Calculated properties

Compound  Case  Theory  Remark  Result
two-atom system of uncharged As and Pb in free space  lowest unrestricted SCF solution located  scalar-relativistic Hartree-Fock  unlike r2SCAN's  net number of unpaired spins at a separation of 0.4 Å 3
an isolated pair of neutral Mg and Zn atoms  lowest electronic state found, spin-unrestricted  scalar-relativistic r2SCAN  spin-contaminated, so the true ground state's may differ  net number of unpaired spins at a separation of 0.8 Å 2
an isolated pair of neutral Co and Hf atoms  lowest electronic state found, spin-unrestricted  scalar-relativistic CCSD(T)  unlike r2SCAN's  net number of unpaired spins at a separation of 0.4 Å 3
an isolated pair of neutral Cd and Tl atoms  lowest electronic state found, spin-unrestricted  scalar-relativistic r2SCAN  -  net number of unpaired spins at a separation of 2.6 Å 1; net number of unpaired spins at a separation of 2.8 Å 1
two-atom system of uncharged Ti and Ge in free space  lowest unrestricted SCF solution located  scalar-relativistic Hartree-Fock  unlike r2SCAN's  net number of unpaired spins at a separation of 0.3 Å 2; net number of unpaired spins at a separation of 0.35 Å 2; net number of unpaired spins at a separation of 1.8 Å 4; net number of unpaired spins at a separation of 2 Å 0.00; net number of unpaired spins at a separation of 2.2 Å 0.00
two-atom system of uncharged Ar and Rb in free space  lowest unrestricted SCF solution located  scalar-relativistic r2SCAN  -  net number of unpaired spins at a separation of 1.1 Å 3; net number of unpaired spins at a separation of 1.2 Å 1; net number of unpaired spins at a separation of 1.4 Å 1; net number of unpaired spins at a separation of 1.5 Å 1; net number of unpaired spins at a separation of 1.6 Å 1; net number of unpaired spins at a separation of 1.8 Å 1
two-atom system of uncharged Fe and Rh in free space  lowest unrestricted SCF solution located  scalar-relativistic r2SCAN  -  net number of unpaired spins at a separation of 2 Å 5
an isolated pair of neutral Ag and Ba atoms  lowest electronic state found, spin-unrestricted  scalar-relativistic r2SCAN  -  net number of unpaired spins at a separation of 2.6 Å 1
two-atom system of uncharged C and Sr in free space  lowest unrestricted SCF solution located  scalar-relativistic r2SCAN  -  net number of unpaired spins at a separation of 0.125 Å 2; net number of unpaired spins at a separation of 0.15 Å 2; net number of unpaired spins at a separation of 0.2 Å 2; net number of unpaired spins at a separation of 0.25 Å 2; net number of unpaired spins at a separation of 0.3 Å 2; net number of unpaired spins at a separation of 0.35 Å 2
an isolated pair of neutral Cl and Zr atoms  lowest electronic state found, spin-unrestricted  scalar-relativistic Hartree-Fock  unlike r2SCAN's  net number of unpaired spins at a separation of 0.25 Å 3; net number of unpaired spins at a separation of 0.35 Å 3; net number of unpaired spins at a separation of 1 Å 5; net number of unpaired spins at a separation of 1.1 Å 5; net number of unpaired spins at a separation of 1.2 Å 5; net number of unpaired spins at a separation of 2 Å 1
two-atom system of uncharged Ar and Tl in free space  lowest unrestricted SCF solution located  scalar-relativistic r2SCAN  -  net number of unpaired spins at a separation of 1.3 Å 1; net number of unpaired spins at a separation of 1.4 Å 1; net number of unpaired spins at a separation of 1.5 Å 1; net number of unpaired spins at a separation of 1.6 Å 1; net number of unpaired spins at a separation of 1.8 Å 1; net number of unpaired spins at a separation of 2 Å 1
two-atom system of uncharged Ar and K in free space  lowest unrestricted SCF solution located  scalar-relativistic r2SCAN  -  net number of unpaired spins at a separation of 0.5 Å 1; net number of unpaired spins at a separation of 0.6 Å 3; net number of unpaired spins at a separation of 0.8 Å 3; net number of unpaired spins at a separation of 0.9 Å 3; net number of unpaired spins at a separation of 1.1 Å 1; net number of unpaired spins at a separation of 1.2 Å 1
two-atom system of uncharged Rb and Te in free space  lowest unrestricted SCF solution located  scalar-relativistic ωB97M-V  unlike r2SCAN's  net number of unpaired spins at a separation of 0.5 Å 3
two-atom system of uncharged O and Kr in free space  lowest unrestricted SCF solution located  scalar-relativistic LDA  unlike r2SCAN's  net number of unpaired spins at a separation of 0.5 Å 0.00; net number of unpaired spins at a separation of 2 Å 0.00
two-atom system of uncharged Tc and La in free space  lowest unrestricted SCF solution located  scalar-relativistic LDA  unlike r2SCAN's  net number of unpaired spins at a separation of 0.6 Å 4; net number of unpaired spins at a separation of 0.7 Å 2
an isolated pair of neutral Ag and Lu atoms  lowest electronic state found, spin-unrestricted  scalar-relativistic Hartree-Fock  unlike r2SCAN's  net number of unpaired spins at a separation of 0.8 Å 4; net number of unpaired spins at a separation of 1.8 Å 2; net number of unpaired spins at a separation of 2 Å 2
two-atom system of uncharged C and Xe in free space  lowest unrestricted SCF solution located  scalar-relativistic Hartree-Fock  unlike r2SCAN's  net number of unpaired spins at a separation of 0.35 Å 2; net number of unpaired spins at a separation of 0.6 Å 2
an isolated pair of neutral Be and S atoms  lowest electronic state found, spin-unrestricted  scalar-relativistic MP2  less sure, as one determinant describes the pair poorly; unlike r2SCAN's  net number of unpaired spins at a separation of 0.07 Å 0.00
an isolated pair of neutral V and W atoms  lowest electronic state found, spin-unrestricted  scalar-relativistic r2SCAN  -  net number of unpaired spins at a separation of 0.7 Å 1; net number of unpaired spins at a separation of 0.8 Å 1; net number of unpaired spins at a separation of 0.9 Å 1; net number of unpaired spins at a separation of 1 Å 1; net number of unpaired spins at a separation of 1.1 Å 1; net number of unpaired spins at a separation of 1.2 Å 1
two-atom system of uncharged Cd and W in free space  lowest unrestricted SCF solution located  scalar-relativistic Hartree-Fock  unlike r2SCAN's  net number of unpaired spins at a separation of 0.8 Å 4; net number of unpaired spins at a separation of 0.9 Å 4; net number of unpaired spins at a separation of 1 Å 4; net number of unpaired spins at a separation of 1.4 Å 6; net number of unpaired spins at a separation of 1.5 Å 6; net number of unpaired spins at a separation of 1.6 Å 6
two-atom system of uncharged Cd and Ta in free space  lowest unrestricted SCF solution located  scalar-relativistic r2SCAN  -  net number of unpaired spins at a separation of 1.6 Å 5; net number of unpaired spins at a separation of 1.8 Å 5; net number of unpaired spins at a separation of 2 Å 5; net number of unpaired spins at a separation of 2.2 Å 5; net number of unpaired spins at a separation of 2.4 Å 5; net number of unpaired spins at a separation of 2.6 Å 5
two-atom system of uncharged Na and Cs in free space  lowest unrestricted SCF solution located  scalar-relativistic MP2  unlike r2SCAN's  net number of unpaired spins at a separation of 0.6 Å 0.00
two-atom system of uncharged Mo and Re in free space  lowest unrestricted SCF solution located  scalar-relativistic r2SCAN  -  net number of unpaired spins at a separation of 1.6 Å 1; net number of unpaired spins at a separation of 1.8 Å 1
two-atom system of uncharged He and Ti in free space  lowest unrestricted SCF solution located  scalar-relativistic Hartree-Fock  unlike r2SCAN's  net number of unpaired spins at a separation of 1.3 Å 2; net number of unpaired spins at a separation of 1.8 Å 2; net number of unpaired spins at a separation of 2 Å 2; net number of unpaired spins at a separation of 2.2 Å 2; net number of unpaired spins at a separation of 2.4 Å 2
two-atom system of uncharged Pd and Ba in free space  lowest unrestricted SCF solution located  scalar-relativistic r2SCAN  -  net number of unpaired spins at a separation of 0.35 Å 0.00; net number of unpaired spins at a separation of 0.4 Å 0.00; net number of unpaired spins at a separation of 0.45 Å 0.00; net number of unpaired spins at a separation of 0.5 Å 2; net number of unpaired spins at a separation of 0.7 Å 2; net number of unpaired spins at a separation of 0.8 Å 2
two-atom system of uncharged Rb and Lu in free space  lowest unrestricted SCF solution located  scalar-relativistic MP2  unlike r2SCAN's  net number of unpaired spins at a separation of 1.2 Å 2; net number of unpaired spins at a separation of 1.3 Å 2; net number of unpaired spins at a separation of 1.4 Å 2; net number of unpaired spins at a separation of 1.5 Å 2
two-atom system of uncharged Ru and La in free space  lowest unrestricted SCF solution located  scalar-relativistic r2SCAN  -  net number of unpaired spins at a separation of 0.35 Å 1; net number of unpaired spins at a separation of 0.4 Å 1; net number of unpaired spins at a separation of 0.45 Å 1; net number of unpaired spins at a separation of 0.5 Å 1; net number of unpaired spins at a separation of 0.6 Å 5; net number of unpaired spins at a separation of 0.8 Å 3
two-atom system of uncharged Ni and Te in free space  lowest unrestricted SCF solution located  scalar-relativistic ωB97M-V  unlike r2SCAN's  net number of unpaired spins at a separation of 0.35 Å 2; net number of unpaired spins at a separation of 0.4 Å 0.00; net number of unpaired spins at a separation of 1.2 Å 0.00
two-atom system of uncharged Y and Lu in free space  lowest unrestricted SCF solution located  scalar-relativistic r2SCAN  -  net number of unpaired spins at a separation of 1.4 Å 4; net number of unpaired spins at a separation of 1.5 Å 4; net number of unpaired spins at a separation of 1.6 Å 4; net number of unpaired spins at a separation of 1.8 Å 4; net number of unpaired spins at a separation of 2 Å 0.00; net number of unpaired spins at a separation of 2.2 Å 4
two-atom system of uncharged Ar and Sc in free space  lowest unrestricted SCF solution located  scalar-relativistic r2SCAN  -  net number of unpaired spins at a separation of 1.2 Å 1; net number of unpaired spins at a separation of 1.3 Å 1; net number of unpaired spins at a separation of 1.4 Å 1; net number of unpaired spins at a separation of 1.5 Å 1; net number of unpaired spins at a separation of 1.6 Å 1; net number of unpaired spins at a separation of 1.8 Å 1
two-atom system of uncharged Na and Sc in free space  lowest unrestricted SCF solution located  scalar-relativistic PBE0  unlike r2SCAN's  net number of unpaired spins at a separation of 0.125 Å 0.00; net number of unpaired spins at a separation of 0.2 Å 2; net number of unpaired spins at a separation of 1 Å 2; net number of unpaired spins at a separation of 1.1 Å 2; net number of unpaired spins at a separation of 1.2 Å 2
an isolated pair of neutral Mg and Kr atoms  lowest electronic state found, spin-unrestricted  scalar-relativistic MP2  unlike r2SCAN's  net number of unpaired spins at a separation of 0.7 Å 0.00